- HfCo2Si2 (space group I4/mmm): RPBE (remark: not checked against measurements) electron-phonon coupling strength λ 0.224, transport electron-phonon coupling constant λtr along a 0.251, c-axis transport electron–phonon coupling constant 0.233, Allen-Dynes logarithmic average phonon frequency 20.1 meV
- CaCu5-type YCu₅: PBEsol (remark: not checked against measurements) electron-phonon coupling strength λ 0.242, transport electron-phonon coupling constant λtr along a 0.244, c-axis transport electron–phonon coupling constant 0.297, Allen-Dynes logarithmic average phonon frequency 14.1 meV
- alpha′-Ag3In (space group Pm-3m): r²SCAN with spin–orbit coupling (remark: not checked against measurements) electron-phonon coupling strength λ 0.363, transport EPC constant λtr 0.368, Allen-Dynes logarithmic average phonon frequency 8.46 meV
- LaPd (space group No. 63): RPBE (remark: not checked against measurements) electron-phonon coupling strength λ 0.359, transport electron-phonon coupling constant λtr along a 0.358, λtr (∥ b) 0.346, c-axis transport electron–phonon coupling constant 0.349, Allen-Dynes logarithmic average phonon frequency 8.05 meV
- B2 ScRu: PBEsol (remark: not checked against measurements) electron-phonon coupling strength λ 0.438, transport EPC constant λtr 0.408, Allen-Dynes logarithmic average phonon frequency 18.0 meV
- epsilon-Cu₃Sn (space group No. 59), a < b setting: RPBE (remark: not checked against measurements) electron-phonon coupling strength λ 0.299, transport electron-phonon coupling constant λtr along a 0.297, λtr (∥ b) 0.312, c-axis transport electron–phonon coupling constant 0.326, Allen-Dynes logarithmic average phonon frequency 11.0 meV
- CoSn-type NiIn: r²SCAN with spin–orbit coupling (remark: not checked against measurements) electron-phonon coupling strength λ 0.184, transport electron-phonon coupling constant λtr along a 0.201, c-axis transport electron–phonon coupling constant 0.192, Allen-Dynes logarithmic average phonon frequency 15.3 meV
- α-TiCr₂: r²SCAN (remark: not checked against measurements) electron-phonon coupling strength λ 0.237, transport EPC constant λtr 0.238, Allen-Dynes logarithmic average phonon frequency 28.0 meV
- LiIrAl₂ (space group No. 225): r²SCAN with spin–orbit coupling (remark: not checked against measurements) electron-phonon coupling strength λ 0.481, transport EPC constant λtr 0.479, Allen-Dynes logarithmic average phonon frequency 17.2 meV
- D022-TiGa₃ (space group No. 139): RPBE (remark: not checked against measurements) electron-phonon coupling strength λ 0.231, transport electron-phonon coupling constant λtr along a 0.257, c-axis transport electron–phonon coupling constant 0.228, Allen-Dynes logarithmic average phonon frequency 17.4 meV
- fluorite-type PtIn₂: PBEsol (remark: not checked against measurements) electron-phonon coupling strength λ 0.320, transport EPC constant λtr 0.295, Allen-Dynes logarithmic average phonon frequency 10.2 meV
- LuGe2 (space group Cmcm): r²SCAN (remark: not checked against measurements) electron-phonon coupling strength λ 0.634, transport electron-phonon coupling constant λtr along a 0.742, λtr (∥ b) 0.638, c-axis transport electron–phonon coupling constant 0.716, Allen-Dynes logarithmic average phonon frequency 13.4 meV
- ZrCo2Si2 (space group I4/mmm): r²SCAN (remark: not checked against measurements) electron-phonon coupling strength λ 0.213, transport electron-phonon coupling constant λtr along a 0.239, c-axis transport electron–phonon coupling constant 0.222, Allen-Dynes logarithmic average phonon frequency 25.1 meV
- half-Heusler MgCuSn: r²SCAN (remark: not checked against measurements) electron-phonon coupling strength λ 0.277, transport EPC constant λtr 0.259, Allen-Dynes logarithmic average phonon frequency 15.7 meV
- dinickel silicide (space group No. 62): r²SCAN (remark: not checked against measurements) electron-phonon coupling strength λ 0.316, transport electron-phonon coupling constant λtr along a 0.333, λtr (∥ b) 0.328, c-axis transport electron–phonon coupling constant 0.342, Allen-Dynes logarithmic average phonon frequency 17.7 meV
- CsCl-type MgRh (space group Pm-3m): r²SCAN (remark: not checked against measurements) electron-phonon coupling strength λ 0.183, transport EPC constant λtr 0.196, Allen-Dynes logarithmic average phonon frequency 14.9 meV